Calculated properties

r2SCAN+rVV10 run on bare Cu(111), reaction [C6H6N]* + Hf(MeCp)2Me2 → Me* + [C6H6N]Hf(MeCp)2Me (Hf(MeCp)2Me2 = dimethylbis(methylcyclopentadienyl)hafnium) at a full inhibitor layer of aniline (bound by aniline → C6H6N* + ½ H2; 5.4 per nm²), 1.48 nm² cell (remark: a surface atom is drawn up, over an unknown barrier; an inhibitor lifts off the surface, over an unknown barrier; an unconfirmed saddle) finished: partial charge of the reacting Cu atom at the transition state from Bader analysis = 0.36 e, partial charge of the reacting N atom at the transition state from Bader analysis = -1.23 e, partial charge of the reacting Hf atom at the transition state from Bader analysis = 2.09 e, partial charge of the reacting C atom at the transition state from Bader analysis = -0.29 e